Computed values

## FeNi2, (001) film, about 9 Å thick, with Pt for the outermost Fe
EV93 results
near-Fermi-level density of states (DOS, window half-width ≈ 0.2 eV): 0.955 states/eV per atom
spin polarization around the Fermi energy: -54.96 %
maximum spin magnetic moment on a single atom: 2.841 μB

## Cu6InSn (space group No. 187), zinc substituting for copper (Zn_Cu) (site 2 of 2), 1 in 18
WC results
near-Fermi-level density of states (DOS, window half-width ≈ 0.4 eV): 0.274 states/eV per atom

## Y2NiZnO6 (11-20) surface (space group No. 148), 8.1 Å film
r2SCAN+rVV10 results
E_vac − E_VBM: 6.6 eV

## Pt2SSe3 (space group No. 156), antimony substituting for platinum (Sb_Pt) (next to 3 S and 3 Se), 1 in 8
r2SCAN+rVV10 results
near-Fermi-level density of states (DOS, window half-width ≈ 0.4 eV): 0.256 states/eV per atom

## MgZn3Se2Te2 (space group No. 35)
B1WC results
theoretical band gap E_g: 2.0 eV

## InAlAsSb (110) surface (space group No. 31), 15.0 Å film
PBEsol results
E_vac − E_VBM: 4.9 eV

## Sn4As3S (space group No. 65)
SG4 results
near-Fermi-level density of states (DOS, window half-width ≈ 0.4 eV): 0.431 states/eV per atom

## PbTe2 (001) surface (space group No. 58), 4.7 Å film
HISS+SOC results
theoretical band gap E_g: 0.9 eV

## MgCd3S2Se2 (space group No. 160)
AM05 results
orientationally averaged effective hole mass (harmonic average): 0.317 m₀

## MnRhTe (space group F-43m), (110) surface, 8.6 Å film
HSE06 results
remark: doubtful: it includes the strain energy of another functional's geometry
surface energy σ: 0.9 J m⁻²

## Ti3N (space group No. 167), vanadium substituting for titanium, 1 in 24
HSE06 results
ΔE_sub: 0.4 eV

## YScSi (space group I4/mmm)
SevenNet-l3i5 (machine-learned potential) results
isotropic shear modulus μ (Hill approximation): 31.17 GPa
VRH Young's modulus: 82.39 GPa
elastic stiffness c11: 99.33 GPa
elastic stiffness c12: 68.51 GPa
elastic stiffness c13: 51.97 GPa
elastic stiffness c33: 154.1 GPa

## Mg3ZnO4 (space group No. 8), sodium substituting for magnesium (Na_Mg) (site 1 of 3), 1 in 12
MS0 results
net spin magnetic moment per cell: 0.999 μB
maximum spin magnetic moment on a single atom: 0.262 μB

## La7RuPt4 (space group No. 8)
r2SCAN+D3(BJ) results
near-Fermi-level density of states (DOS, window half-width ≈ 0.4 eV): 0.718 states/eV per atom

## LiBaAlF6 (space group No. 149), neutral vacant fluorine site (Va_F), 27-atom cell
BLYP+D3 results
theoretical largest gap near E_F: 4.896 eV
theoretical HOMO-LUMO gap: 0.673 eV

## Ca3ZnAl3Sn2 (10-10) surface (space group No. 189), 12.6 Å film
HSE06 results
remark: doubtful: it includes the strain energy of another functional's geometry
surface energy σ: 0.8 J m⁻²

## Sr2Au3Ga4Sb (space group No. 21)
r2SCAN+SOC results
near-Fermi-level density of states (DOS, window half-width ≈ 0.4 eV): 0.361 states/eV per atom

## Ta2Nb7 (space group No. 12), tungsten substituting for niobium (W_Nb) (site 1 of 4), 1 in 28
SOGGA11 results
remark: doubtful: it includes the strain energy of another functional's geometry
ΔE_sub: -0.1 eV

## Ru2AlSi (space group No. 123)
r2SCAN+SOC results
near-Fermi-level density of states (DOS, window half-width ≈ 0.4 eV): 0.413 states/eV per atom

## CoPd4Al5 (space group No. 123)
MACE-MPA-0 (machine-learned potential) results
isotropic shear modulus μ (Hill approximation): 52.29 GPa
VRH Young's modulus: 141.4 GPa
elastic stiffness c11: 203.6 GPa
elastic stiffness c12: 131.0 GPa
elastic stiffness c13: 146.4 GPa
elastic stiffness c33: 184.4 GPa

## In2Te3 (10-11) surface (space group No. 167), 9.2 Å film
r2SCAN results
electron affinity χ: 4.9 eV

## Nb4C2SiGe (space group No. 187), nitrogen substituting for carbon (N_C), 1 in 8
MACE-MPA-0 (machine-learned potential) results
ΔE_sub: -0.3 eV

## Zr2Ti3Al3 (space group No. 22)
r2SCAN results
D_calc: 4.710 g/cm3
average nearest-neighbour interatomic distance: 2.885 angstrom
cell length a: 5.923 angstrom
unit cell dimension b: 8.193 angstrom
c-axis lattice parameter: 11.83 angstrom
mean Ti–neighbor distance (12 nearest neighbors): 2.930 angstrom

## CaAlSi (space group No. 109)
MS0 results
near-Fermi-level density of states (DOS, window half-width ≈ 0.4 eV): 0.325 states/eV per atom

## PbMn2Cl6 (11-20) surface (space group No. 162), 9.7 Å film
HISS results
E_vac − E_VBM: 7.8 eV

## Pu2Ni2In (space group No. 127)
HSE06 results
remark: not the ground state
near-Fermi-level density of states (DOS, window half-width ≈ 0.2 eV): 0.491 states/eV per atom
spin polarization around the Fermi energy: 18.74 %
maximum spin magnetic moment on a single atom: 4.704 μB

## Al6C3N2 (space group No. 166), chromium substituting for aluminum (Cr_Al) (next to 3 C), 1 in 18
GAM results
remark: doubtful: the moment doesn't fit the electron count, so bands are partly filled on this k-mesh
net spin magnetic moment per cell: 2.04 μB
maximum spin magnetic moment on a single atom: 2.007 μB

## FeCo5Al6 (space group Cmmm)
HSE06 results
near-Fermi-level density of states (DOS, window half-width ≈ 0.4 eV): 0.142 states/eV per atom

## PbCo2F6 (space group No. 162), neutral interstitial cobalt (Co_i), 27-atom cell
PBEsol results
net spin magnetic moment per cell: 19 μB
maximum spin magnetic moment on a single atom: 2.445 μB

## TiNb2Si5Ge (space group C2)
optB88-vdW results
near-Fermi-level density of states (DOS, window half-width ≈ 0.4 eV): 0.298 states/eV per atom

## TlTaF6 (space group No. 225)
SevenNet-l3i5 (machine-learned potential) results
enthalpy of formation: -3.0 eV/atom

## NbPd8 (100) surface (space group No. 139), 4.1 Å film
PBEsol results
theoretical band gap E_g: 0.0 eV